DFT results

formula & case & method & remark & energy of mixing from MoWS4 and ReWS4 as such sheets [meV/atom] \\
\hline
ReMoW$_{2}$S$_{8}$ & 2D form & PBEsol & doubtful: the cell and its end members may not have kept one structure & 3.485 \\